At the DFT (r2SCAN) level, a (110)-oriented surface of La3B2N3 (space group P2/m) shows a work function φ of 2.01 eV.